Simulation summary

When Cu2HgGeS2Te2 (No. 5) is calculated with r2SCAN, the lowest optical phonon frequency at Γ (imaginary shown as negative) is 38.79 cm⁻¹.
When MoIn4 (No. 229) is calculated with HSE06, the heat of formation is -0.03 eV per atom.
We ran r2SCAN on CdN2 (P6/mmm) and found that its lowest optical phonon frequency at Γ (imaginary shown as negative) is 39.31 cm⁻¹.
We ran AFQMC on InSBr (No. 12) and found that its cohesive energy (E_coh) is 3.188 eV per atom.
We ran HSE06 on TiGeO4 (No. 119) and found that its calculated bandgap energy is 4.11 eV.
We ran PET-OMat-S (machine-learned potential) on Pb2MnTeO6 (No. 225) (remark: not the ground state; without LO-TO splitting) and found that its highest phonon wavenumber at q = 0 (without LO–TO splitting) is 674 cm⁻¹.
We ran AM05 on GaBiTe2 (No. 166) (remark: doubtful: the gap is so narrow that the bands may be crossed or inverted) and found that its calculated minimum direct band gap is 0.067 eV.
We ran MS-B86bl on BaSrAg2Zn2 (No. 164) (remark: doubtful) and found that its N(E) within ~0.2 eV of E_F is 0.630 states/eV per atom.
We ran HSE06 on ScCu4Au (No. 216) and found that its N(E) within ~0.2 eV of E_F is 0.421 states/eV per atom.
When MgZn4S4Se (No. 160) (biaxially strained by +1% in the (0001) plane) is calculated with LC-ωPBE, the calculated bandgap energy is 7.59 eV.
We ran r2SCAN on PbCdSn2Se4 (No. 10) (biaxially strained by +0.8% in the (001) plane) and found that its longest Cd–neighbour distance in the first coordination sphere is 2.935 Å and its (001) out-of-plane strain is -0.858 %.
We ran LDA on In4Ni4Bi3Sb (No. 215) (remark: doubtful: it includes the strain energy of another functional's geometry) and found that its heat of formation is -0.09 eV per atom.